Calculated properties

According to r²SCAN, with faces that a learned potential relaxed and DFT didn't, Sc₃SiN₂ (space group P6₃/mmc) (face: (0 0 1)) has a formation energy of a 5 nm nanoparticle from MLIP-relaxed slabs (no DFT relaxation) of -1.431 eV per atom.
At the r²SCAN, with faces that a learned potential relaxed and DFT didn't level, Al₄GaCu₇ (space group P1̄) shows a formation energy of a 5 nm nanoparticle from MLIP-relaxed slabs (no DFT relaxation) of -0.031 eV per atom.
According to r²SCAN, with faces that a learned potential relaxed and DFT didn't, Cu₃LaBa₂O₇ (space group Pmmm) has a formation energy of a 5 nm nanoparticle from MLIP-relaxed slabs (no DFT relaxation) of -1.911 eV per atom.
At the r²SCAN, with faces that a learned potential relaxed and DFT didn't level, PbHf₂C MAX phase shows a formation energy of a 5 nm nanoparticle from MLIP-relaxed slabs (no DFT relaxation) of -0.451 eV per atom.
At the r²SCAN+rVV10, with faces that a learned potential relaxed and DFT didn't level, MgAuZn (space group Cmcm) shows a formation energy of a 5 nm nanoparticle from MLIP-relaxed slabs (no DFT relaxation) of -0.242 eV per atom.
At the r²SCAN, with faces that a learned potential relaxed and DFT didn't level, BiZr₂Sc (space group Cmcm) shows a formation energy of a 5 nm nanoparticle from MLIP-relaxed slabs (no DFT relaxation) of -0.196 eV per atom.
According to r²SCAN, with faces that a learned potential relaxed and DFT didn't, AgAsS (space group Pnma) has a formation energy of a 5 nm nanoparticle from MLIP-relaxed slabs (no DFT relaxation) of -0.029 eV per atom.
At the r²SCAN+rVV10, with faces that a learned potential relaxed and DFT didn't level, GaCsSe₃ (space group P2₁/c) shows a formation energy of a 5 nm nanoparticle from MLIP-relaxed slabs (no DFT relaxation) of -0.872 eV per atom.
At the r²SCAN, with faces that a learned potential relaxed and DFT didn't level, SmCu2Sn2 (space group P4/nmm) shows a formation energy of a 5 nm nanoparticle from MLIP-relaxed slabs (no DFT relaxation) of -0.245 eV per atom.
At the r²SCAN, with faces that a learned potential relaxed and DFT didn't level, Zr₄GeC₂ (space group Cmcm) shows a formation energy of a 5 nm nanoparticle from MLIP-relaxed slabs (no DFT relaxation) of -0.614 eV per atom.
According to r²SCAN+rVV10, with faces that a learned potential relaxed and DFT didn't, Ga₂Si₂O₇ (space group C2/c) has a formation energy of a 5 nm nanoparticle from MLIP-relaxed slabs (no DFT relaxation) of -2.514 eV per atom.
According to r²SCAN+rVV10, with faces that a learned potential relaxed and DFT didn't, GaSiO3 (space group P-31m) has a formation energy of a 5 nm nanoparticle from MLIP-relaxed slabs (no DFT relaxation) of -2.384 eV per atom.
According to r²SCAN+rVV10, with faces that a learned potential relaxed and DFT didn't, Sc7SbSe5 (space group Cmcm) has a formation energy of a 5 nm nanoparticle from MLIP-relaxed slabs (no DFT relaxation) of -1.445 eV per atom.
At the r²SCAN, with faces that a learned potential relaxed and DFT didn't level, WCoGdNaO₆ (space group P2₁) shows a formation energy of a 5 nm nanoparticle from MLIP-relaxed slabs (no DFT relaxation) of -2.389 eV per atom.
At the r²SCAN, with faces that a learned potential relaxed and DFT didn't level, V₂B (space group I4/mcm) shows a formation energy of a 5 nm nanoparticle from MLIP-relaxed slabs (no DFT relaxation) of -0.312 eV per atom.
At the r²SCAN+rVV10, with faces that a learned potential relaxed and DFT didn't level, Nb₂Zr₃Ge₃ (space group P6₃/mcm) shows a formation energy of a 5 nm nanoparticle from MLIP-relaxed slabs (no DFT relaxation) of -0.500 eV per atom.
According to r²SCAN, with faces that a learned potential relaxed and DFT didn't, AlZr₃C₂ MAX phase (face: (0 0 1)) has a formation energy of a 5 nm nanoparticle from MLIP-relaxed slabs (no DFT relaxation) of -0.556 eV per atom.
At the r²SCAN, with faces that a learned potential relaxed and DFT didn't level, Hf₃ScSi₄ (space group Pm) shows a formation energy of a 5 nm nanoparticle from MLIP-relaxed slabs (no DFT relaxation) of -0.580 eV per atom.
At the r²SCAN, with faces that a learned potential relaxed and DFT didn't level, Zr2NbC2 (space group C2/m) shows a formation energy of a 5 nm nanoparticle from MLIP-relaxed slabs (no DFT relaxation) of -0.448 eV per atom.
According to r²SCAN, with faces that a learned potential relaxed and DFT didn't, Hf₅Sc₅Si₆ (space group Amm2) has a formation energy of a 5 nm nanoparticle from MLIP-relaxed slabs (no DFT relaxation) of -0.470 eV per atom.
According to r²SCAN+rVV10, with faces that a learned potential relaxed and DFT didn't, Cs2SiSe4 (space group C2/m) has a formation energy of a 5 nm nanoparticle from MLIP-relaxed slabs (no DFT relaxation) of -0.982 eV per atom.
At the r²SCAN+rVV10, with faces that a learned potential relaxed and DFT didn't level, AgPS₃ (space group C2/m) shows a formation energy of a 5 nm nanoparticle from MLIP-relaxed slabs (no DFT relaxation) of -0.192 eV per atom.
According to r²SCAN, with faces that a learned potential relaxed and DFT didn't, RbB₃O₅ (space group P2₁2₁2₁) has a formation energy of a 5 nm nanoparticle from MLIP-relaxed slabs (no DFT relaxation) of -2.513 eV per atom.
At the r²SCAN+rVV10, with faces that a learned potential relaxed and DFT didn't level, ZnSrOSe (space group P6₃mc) shows a formation energy of a 5 nm nanoparticle from MLIP-relaxed slabs (no DFT relaxation) of -1.899 eV per atom.
At the r²SCAN, with faces that a learned potential relaxed and DFT didn't level, Zr₅N₂ (space group C2/c) shows a formation energy of a 5 nm nanoparticle from MLIP-relaxed slabs (no DFT relaxation) of -0.864 eV per atom.
According to r²SCAN+rVV10, with faces that a learned potential relaxed and DFT didn't, SnGaZnSb₃ (space group C222₁) has a formation energy of a 5 nm nanoparticle from MLIP-relaxed slabs (no DFT relaxation) of 0.047 eV per atom.
At the r²SCAN, with faces that a learned potential relaxed and DFT didn't level, RuRh2 (space group I4/mmm) shows a formation energy of a 5 nm nanoparticle from MLIP-relaxed slabs (no DFT relaxation) of 0.338 eV per atom.
According to r²SCAN+rVV10, with faces that a learned potential relaxed and DFT didn't, Cu2GaBSe4 (space group I-4) has a formation energy of a 5 nm nanoparticle from MLIP-relaxed slabs (no DFT relaxation) of -0.280 eV per atom.
According to r²SCAN+rVV10, with faces that a learned potential relaxed and DFT didn't, In₄SbTe₃ (space group I4/mmm) (face: (0 0 1)) has a formation energy of a 5 nm nanoparticle from MLIP-relaxed slabs (no DFT relaxation) of -0.232 eV per atom.
According to r²SCAN, with faces that a learned potential relaxed and DFT didn't, ZrNbN2 (space group P4/mmm) (face: (0 0 1)) has a formation energy of a 5 nm nanoparticle from MLIP-relaxed slabs (no DFT relaxation) of -1.320 eV per atom.
At the r²SCAN+rVV10, with faces that a learned potential relaxed and DFT didn't level, PtSe (space group P4₂/m) (face: (0 0 1)) shows a formation energy of a 5 nm nanoparticle from MLIP-relaxed slabs (no DFT relaxation) of -0.159 eV per atom.
According to r²SCAN+rVV10, with faces that a learned potential relaxed and DFT didn't, Bi₄Ti (space group P4/mcc) (face: (0 0 1)) has a formation energy of a 5 nm nanoparticle from MLIP-relaxed slabs (no DFT relaxation) of 0.053 eV per atom.